[MACE-MPA-0 (machine-learned potential)] WMoN (R3m): formation energy from the elements = -0.15 eV atom⁻¹
[PET-OMat-S (machine-learned potential)] HfZrTi2Si8 (Cm), Ti-site Mg (Mg_Ti), 1-in-4 replacement: substitution energy E_sub = 2.69 eV
[GGA-PBEsol] (010)-oriented LuZr surface (Cm), 4.9 Å thick film: work function = 3.11 eV
[PBE+D3] spinel ZnIn2O4 (Fd-3m), neutral In vacancy, 28-atom cell: total spin magnetic moment of the cell = 3 μB, largest atomic spin magnetic moment = 0.267 μB
[r²SCAN] (0001)-oriented K3P surface (P63/mmc), 19.4 Å thick film (remark: doubtful: it includes the strain energy of another functional's geometry): surface energy σ = 0.19 J/m²
[GGA-PBE] SnGe2SeTe2 (P3m1), Te-site Sb (Sb_Te) (3-fold site), 1-in-8 replacement: substitution energy E_sub = 0.68 eV
[GGA-PBEsol] (100)-oriented Al2GaAs3 surface (I-4m2), 6.0 Å thick film: avg. NN distance rNN = 2.452 Å, slab thickness d between the centres of the outermost atoms = 4.518 Å, closest atom–atom distance = 2.434 Å
[r²SCAN] Nb3AlC2 (P63/mmc), neutral Al-site vacancy (V_Al), 48-atom cell, μi = μi(pure element): ΔEf = 3.25 eV
[HSE06@PBE] (11-20)-oriented InAlPSb surface (R3m), 6.5 Å thick film: ionization potential (IP) = 5.44 eV
[GGA-PBEsol] RhWO2S2 (Cmmm), (010) surface, 12.0 Å film: surface energy σ = 0.74 J/m²
[PET-OMAD-S (machine-learned potential)] PbSiC2 (R3m), neutral Si-on-Pb antisite (Si_Pb), biaxially strained by -1% in the (0001) plane (ordered-cell indices), supercell of 28 atoms, chemical potentials of the pure elements: ΔEf = -3.90 eV
[r²SCAN] CuAl3 (C2/m), Ga substituting for Al (next to 8 Al and 4 Cu), 1 in 27: N(E) within ~0.4 eV of EF = 0.318 states/eV per atom